First-principles data

With r²SCAN+rVV10, we obtain for Cs$_{3}$Ag$_{2}$CdBr$_{9}$ [P$\bar{3}$m1, trigonal] a V$_{zz}$ at the Ag nucleus of -0.22 ×10²¹ V/m², a η of the EFG at Ag of 0.00, a V$_{zz}$ at the Cd nucleus of -0.45 ×10²¹ V/m² and a η of the EFG at Cd of 0.00.
Calculations on AgO4Se [C2/c, monoclinic] with r²SCAN yield a depth of the other spin channel's band edge below the valence band maximum of 0.93 eV and an absolute difference between majority- and minority-spin CBM energies of 2.08 eV.
Calculations on Ag$_{2}$MgGaS$_{4}$ [I$\bar{4}$, tetragonal] with r²SCAN yield a plasma frequency of 1.59 eV, a Fermi velocity v$_{F}$ (rms) of 1.65 ×10⁵ m/s, a resistivity–mean free path product (ρλ) of 37.0 ×10⁻¹⁶ Ω m², a minimum plasma frequency of 1.55 eV, a maximum plasma frequency of 1.61 eV and a resistivity scaling figure of merit ρλ for the best axis of 34.0 ×10⁻¹⁶ Ω m².
With r²SCAN, we obtain for HfTa$_{2}$N$_{4}$ [Cmcm, orthorhombic] a λ$_{dip}$ (reflectance) of 460 nm and a reflectivity at the dip wavelength of 22 %.
Calculations on NaZnAsS3 [P21/m] with r²SCAN+rVV10 shifted to the HSE06 gap yield a refractive index n for 589 nm light polarised nearly normal to the b–c plane of 2.56, a refractive index n for 589 nm light polarised at 4° to the c axis of 3.20 and an index of refraction along b at a wavelength of 589 nm of 3.31.
With r²SCAN+rVV10, we obtain for CsZr2Br9 [P2/c] an E$_{form}$ of -1.7 eV per atom.
Calculations on Mg$_{3}$IrGa$_{3}$ [C2/m, monoclinic] with r²SCAN yield a mean atomic volume of 19 Å3/atom.
With HSE, we obtain for Ba$_{3}$InGa$_{2}$O$_{8}$ [C2/m, monoclinic] a maximum magnitude of the atomic-sphere moment μ(O) of 0.43 μB.
Calculations on CoTeI [Pmmn, orthorhombic] with r²SCAN+rVV10 yield an average Co Bader charge of 0.30 e, an average Te Bader charge of -0.02 e and an average I Bader charge of -0.28 e.
Calculations on BaIn$_{5}$ [P6/mmm, hexagonal] with r²SCAN yield an energy width ΔE of the hyperbolic window of 0.00 eV and an average imaginary part of the interband relative permittivity (800–2500 nm) of 55.
Calculations on Ca$_{3}$InGa$_{2}$ [P4/mmm, tetragonal] with r²SCAN yield an average Ca Bader charge of 1.30 e, an average In Bader charge of -1.22 e and an average Ga Bader charge of -1.34 e.
Calculations on C$_{19}$H$_{16}$ClNO [P$\bar{1}$, triclinic] with r²SCAN+rVV10 yield an average C Bader charge of 0.10 e, an average H Bader charge of 0.06 e, an average O Bader charge of -1.16 e, an average N Bader charge of -1.29 e and an average Cl Bader charge of -0.26 e.